Simulation summary

We ran r²SCAN+rVV10 on tetragonal LaInBi (No. 129) and found that its total magnetic moment per atom is 0.0 μ_B/atom. We ran r²SCAN+rVV10 on Pr2Br5 (P21/m) (remark: 4f moments left out; the magnetic order is undecided) and found that its total magnetic moment per atom is 0.0 μ_B/atom. We ran r2SCAN on tetragonal Sc₃Al₂N₂ (No. 139) (remark: the magnetic order is undecided) and found that its total magnetic moment per atom is 0.0 μ_B/atom. When tetragonal CsNi₂₅Sn₅Te₁₀ (No. 123) is calculated with r²SCAN+rVV10 (remark: the magnetic order is undecided), the total magnetic moment per atom is 0.1 μ_B/atom. When corundum-type Ti2O3 (R-3c) is calculated with HSE06, the total magnetic moment per atom is 0.0 μ_B/atom. When Ag3In4O8 (R-3m) is calculated with r2SCAN (remark: the magnetic order is undecided), the total magnetic moment per atom is 0.1 μ_B/atom. When hexagonal Ir₂CuB (No. 194) is calculated with r2SCAN, the total magnetic moment per atom is 0.0 μ_B/atom. We ran r2SCAN on Hf8N8Te9 (R-3m) and found that its total magnetic moment per atom is 0.0 μ_B/atom.